Simulation summary

NASICON lithium titanium phosphate, hole transport; HSE06 + spin-orbit coupling; Seebeck coefficient at 900 K (doping 1e+18 per cm³) 730 μV/K; Seebeck coefficient at 900 K (doping 1e+19 per cm³) 532 μV/K; Seebeck coefficient at 900 K (doping 1e+20 per cm³) 334 μV/K; Seebeck coefficient at 900 K (doping 1e+21 per cm³) 143 μV/K
y-yttrium disilicate, hole transport; r2SCAN + spin-orbit coupling; Seebeck coefficient at 900 K (doping 1e+18 per cm³) 807 μV/K; Seebeck coefficient at 900 K (doping 1e+19 per cm³) 608 μV/K; Seebeck coefficient at 900 K (doping 1e+20 per cm³) 410 μV/K; Seebeck coefficient at 900 K (doping 1e+21 per cm³) 218 μV/K
BaAgSb [P63/mmc, hexagonal], conduction-band electrons; r2SCAN + spin-orbit coupling (remark: The undoped crystal's own electrons and holes change the coefficient by 10 μV/K or more up to 10¹⁸ per cm³ at 300 K, up to 10¹⁹ at 600 K and up to 10²⁰ at 900 K, and the second set's often at heavier doping and lower temperature too. Those values, of which some even have their sign reversed, hang on the gap, and on giving electrons and holes the same relaxation time. r2SCAN usually makes a gap too narrow. HSE06 gives these bands a gap of 0.33 eV); Seebeck coefficient at 900 K (doping 1e+18 per cm³) 9 μV/K; Seebeck coefficient at 900 K (doping 1e+19 per cm³) -50 μV/K; Seebeck coefficient at 900 K (doping 1e+20 per cm³) -233 μV/K; Seebeck coefficient at 900 K (doping 1e+21 per cm³) -129 μV/K
ordered AgBSe1.5S0.5 [C2, monoclinic], hole transport; HSE06 + spin-orbit coupling; Seebeck coefficient at 900 K (doping 1e+18 per cm³) 769 μV/K; Seebeck coefficient at 900 K (doping 1e+19 per cm³) 571 μV/K; Seebeck coefficient at 900 K (doping 1e+20 per cm³) 376 μV/K; Seebeck coefficient at 900 K (doping 1e+21 per cm³) 194 μV/K
titanium trisulfide [P21/m, monoclinic], hole transport; HSE06 + spin-orbit coupling; Seebeck coefficient at 900 K (doping 1e+18 per cm³) 610 μV/K; Seebeck coefficient at 900 K (doping 1e+19 per cm³) 455 μV/K; Seebeck coefficient at 900 K (doping 1e+20 per cm³) 262 μV/K; Seebeck coefficient at 900 K (doping 1e+21 per cm³) 117 μV/K
CuZn2GaTe4 [I-42m, tetragonal], conduction-band electrons; r2SCAN + spin-orbit coupling (remark: The undoped crystal's own electrons and holes change the coefficient by 10 μV/K or more up to 10¹⁸ per cm³ at 900 K, and the second set's often at heavier doping and lower temperature too. Those values hang on the gap, and on giving electrons and holes the same relaxation time. r2SCAN usually makes a gap too narrow. HSE06 gives these bands a gap of 1.54 eV); Seebeck coefficient at 900 K (doping 1e+18 per cm³) -567 μV/K; Seebeck coefficient at 900 K (doping 1e+19 per cm³) -384 μV/K; Seebeck coefficient at 900 K (doping 1e+20 per cm³) -207 μV/K; Seebeck coefficient at 900 K (doping 1e+21 per cm³) -89 μV/K
Bi2MgHfO6 [R3, rhombohedral], conduction-band electrons; HSE06 + spin-orbit coupling; Seebeck coefficient at 900 K (doping 1e+18 per cm³) -692 μV/K; Seebeck coefficient at 900 K (doping 1e+19 per cm³) -494 μV/K; Seebeck coefficient at 900 K (doping 1e+20 per cm³) -298 μV/K; Seebeck coefficient at 900 K (doping 1e+21 per cm³) -120 μV/K
AgSbTe2 [R-3m], electrons; r2SCAN + spin-orbit coupling (remark: The undoped crystal's own electrons and holes change the coefficient by 10 μV/K or more up to 10²⁰ per cm³ at 300 K, up to 10²¹ at 600 K and up to 10²¹ at 900 K, and the second set's often at heavier doping and lower temperature too. Those values, of which some even have their sign reversed, hang on the overlap, and on giving electrons and holes the same relaxation time. r2SCAN can close a real gap. HSE06 gives these bands no gap); Seebeck coefficient at 900 K (doping 1e+18 per cm³) 16 μV/K; Seebeck coefficient at 900 K (doping 1e+19 per cm³) 16 μV/K; Seebeck coefficient at 900 K (doping 1e+20 per cm³) 12 μV/K; Seebeck coefficient at 900 K (doping 1e+21 per cm³) -38 μV/K
AsSe2 [C2, monoclinic], conduction-band electrons; r2SCAN + spin-orbit coupling (remark: The undoped crystal's own electrons and holes change the coefficient by 10 μV/K or more up to 10¹⁸ per cm³ at 900 K, and the second set's often at heavier doping and lower temperature too. Those values hang on the gap, and on giving electrons and holes the same relaxation time. r2SCAN usually makes a gap too narrow. HSE06 gives these bands a gap of 1.72 eV); Seebeck coefficient at 900 K (doping 1e+18 per cm³) -691 μV/K; Seebeck coefficient at 900 K (doping 1e+19 per cm³) -513 μV/K; Seebeck coefficient at 900 K (doping 1e+20 per cm³) -317 μV/K; Seebeck coefficient at 900 K (doping 1e+21 per cm³) -133 μV/K
HfSnS3 [Pnma, orthorhombic], conduction-band electrons; r2SCAN + spin-orbit coupling; Seebeck coefficient at 900 K (doping 1e+18 per cm³) -682 μV/K; Seebeck coefficient at 900 K (doping 1e+19 per cm³) -490 μV/K; Seebeck coefficient at 900 K (doping 1e+20 per cm³) -292 μV/K; Seebeck coefficient at 900 K (doping 1e+21 per cm³) -105 μV/K
Rh2WO6 [P42/mnm, tetragonal], hole transport; r2SCAN + spin-orbit coupling (remark: The undoped crystal's own electrons and holes change the coefficient by 10 μV/K or more up to 10²⁰ per cm³ at 300 K, up to 10²¹ at 600 K and up to 10²¹ at 900 K, and the second set's often at heavier doping and lower temperature too. Those values, of which some even have their sign reversed, hang on the gap, and on giving electrons and holes the same relaxation time. r2SCAN usually makes a gap too narrow. HSE06 gives these bands a gap of 1.21 eV); Seebeck coefficient at 900 K (doping 1e+18 per cm³) -69 μV/K; Seebeck coefficient at 900 K (doping 1e+19 per cm³) -67 μV/K; Seebeck coefficient at 900 K (doping 1e+20 per cm³) -48 μV/K; Seebeck coefficient at 900 K (doping 1e+21 per cm³) 102 μV/K
SrCa5O6 [C2/m], electrons; r2SCAN + spin-orbit coupling; Seebeck coefficient at 900 K (doping 1e+18 per cm³) -672 μV/K; Seebeck coefficient at 900 K (doping 1e+19 per cm³) -474 μV/K; Seebeck coefficient at 900 K (doping 1e+20 per cm³) -278 μV/K; Seebeck coefficient at 900 K (doping 1e+21 per cm³) -106 μV/K
Ga2GeO5 [Cmcm, orthorhombic], conduction-band electrons; HSE06 + spin-orbit coupling; Seebeck coefficient at 900 K (doping 1e+18 per cm³) -477 μV/K; Seebeck coefficient at 900 K (doping 1e+19 per cm³) -282 μV/K; Seebeck coefficient at 900 K (doping 1e+20 per cm³) -113 μV/K
half-Heusler ZrRhBi, hole transport; r2SCAN + spin-orbit coupling (remark: The undoped crystal's own electrons and holes change the coefficient by 10 μV/K or more up to 10¹⁸ per cm³ at 900 K, and the second set's often at heavier doping and lower temperature too. Those values hang on the gap, and on giving electrons and holes the same relaxation time. HSE06 gives these bands a gap of 1.25 eV); Seebeck coefficient at 900 K (doping 1e+18 per cm³) 540 μV/K; Seebeck coefficient at 900 K (doping 1e+19 per cm³) 486 μV/K; Seebeck coefficient at 900 K (doping 1e+20 per cm³) 296 μV/K; Seebeck coefficient at 900 K (doping 1e+21 per cm³) 144 μV/K
Cu2ZrTe2Se [C2/m, monoclinic], hole transport; HSE06 + spin-orbit coupling; Seebeck coefficient at 900 K (doping 1e+18 per cm³) 194 μV/K; Seebeck coefficient at 900 K (doping 1e+19 per cm³) 334 μV/K; Seebeck coefficient at 900 K (doping 1e+20 per cm³) 181 μV/K; Seebeck coefficient at 900 K (doping 1e+21 per cm³) 76 μV/K
InSe3 [P1, triclinic], hole transport; HSE06 + spin-orbit coupling; Seebeck coefficient at 900 K (doping 1e+18 per cm³) 751 μV/K; Seebeck coefficient at 900 K (doping 1e+19 per cm³) 559 μV/K; Seebeck coefficient at 900 K (doping 1e+20 per cm³) 362 μV/K; Seebeck coefficient at 900 K (doping 1e+21 per cm³) 169 μV/K
TaPtAl [F-43m, cubic], conduction-band electrons; r2SCAN + spin-orbit coupling (remark: The undoped crystal's own electrons and holes change the coefficient by 10 μV/K or more up to 10¹⁹ per cm³ at 900 K, and the second set's often at heavier doping and lower temperature too. Those values hang on the gap, and on giving electrons and holes the same relaxation time. HSE06 gives these bands a gap of 1.12 eV); Seebeck coefficient at 900 K (doping 1e+18 per cm³) -210 μV/K; Seebeck coefficient at 900 K (doping 1e+19 per cm³) -357 μV/K; Seebeck coefficient at 900 K (doping 1e+20 per cm³) -193 μV/K; Seebeck coefficient at 900 K (doping 1e+21 per cm³) -72 μV/K
CaY2Te4 [P2/m, monoclinic], hole transport; r2SCAN + spin-orbit coupling (remark: The undoped crystal's own electrons and holes change the coefficient by 10 μV/K or more up to 10¹⁹ per cm³ at 900 K, and the second set's often at heavier doping and lower temperature too. Those values hang on the gap, and on giving electrons and holes the same relaxation time. r2SCAN usually makes a gap too narrow. HSE06 gives these bands a gap of 0.90 eV); Seebeck coefficient at 900 K (doping 1e+18 per cm³) 93 μV/K; Seebeck coefficient at 900 K (doping 1e+19 per cm³) 368 μV/K; Seebeck coefficient at 900 K (doping 1e+20 per cm³) 211 μV/K; Seebeck coefficient at 900 K (doping 1e+21 per cm³) 71 μV/K
Sr3WN4 [Pmn21], holes; r2SCAN + spin-orbit coupling; Seebeck coefficient at 900 K (doping 1e+18 per cm³) 804 μV/K; Seebeck coefficient at 900 K (doping 1e+19 per cm³) 605 μV/K; Seebeck coefficient at 900 K (doping 1e+20 per cm³) 408 μV/K; Seebeck coefficient at 900 K (doping 1e+21 per cm³) 221 μV/K
NaSr2IO6 [P21/c, monoclinic], hole transport; r2SCAN + spin-orbit coupling (remark: The holes are so heavy that they may hop rather than move in bands, which the calculation assumes); Seebeck coefficient at 900 K (doping 1e+18 per cm³) 890 μV/K; Seebeck coefficient at 900 K (doping 1e+19 per cm³) 692 μV/K; Seebeck coefficient at 900 K (doping 1e+20 per cm³) 494 μV/K; Seebeck coefficient at 900 K (doping 1e+21 per cm³) 296 μV/K
příbramite (copper antimony diselenide), conduction-band electrons; r2SCAN + spin-orbit coupling (remark: The undoped crystal's own electrons and holes change the coefficient by 10 μV/K or more up to 10¹⁸ per cm³ at 600 K and up to 10¹⁹ at 900 K, and the second set's often at heavier doping and lower temperature too. Those values hang on the gap, and on giving electrons and holes the same relaxation time. r2SCAN usually makes a gap too narrow. HSE06 gives these bands a gap of 1.14 eV); Seebeck coefficient at 900 K (doping 1e+18 per cm³) -312 μV/K; Seebeck coefficient at 900 K (doping 1e+19 per cm³) -432 μV/K; Seebeck coefficient at 900 K (doping 1e+20 per cm³) -335 μV/K; Seebeck coefficient at 900 K (doping 1e+21 per cm³) -147 μV/K
BaZnZr2N4 [Cmcm], holes; HSE06 + spin-orbit coupling; Seebeck coefficient at 900 K (doping 1e+18 per cm³) 745 μV/K; Seebeck coefficient at 900 K (doping 1e+19 per cm³) 548 μV/K; Seebeck coefficient at 900 K (doping 1e+20 per cm³) 351 μV/K; Seebeck coefficient at 900 K (doping 1e+21 per cm³) 164 μV/K
PbO2 [C2/m], holes; r2SCAN + spin-orbit coupling (remark: The undoped crystal's own electrons and holes change the coefficient by 10 μV/K or more up to 10¹⁹ per cm³ at 300 K, up to 10²⁰ at 600 K and up to 10²¹ at 900 K, and the second set's often at heavier doping and lower temperature too. Those values, of which some even have their sign reversed, hang on the gap, and on giving electrons and holes the same relaxation time. r2SCAN usually makes a gap too narrow. HSE06 gives these bands a gap of 0.77 eV); Seebeck coefficient at 900 K (doping 1e+18 per cm³) -100 μV/K; Seebeck coefficient at 900 K (doping 1e+19 per cm³) -99 μV/K; Seebeck coefficient at 900 K (doping 1e+20 per cm³) -58 μV/K; Seebeck coefficient at 900 K (doping 1e+21 per cm³) 188 μV/K
magnesium alanate [P-3m1, trigonal], conduction-band electrons; r2SCAN + spin-orbit coupling; Seebeck coefficient at 900 K (doping 1e+18 per cm³) -686 μV/K; Seebeck coefficient at 900 K (doping 1e+19 per cm³) -488 μV/K; Seebeck coefficient at 900 K (doping 1e+20 per cm³) -292 μV/K; Seebeck coefficient at 900 K (doping 1e+21 per cm³) -118 μV/K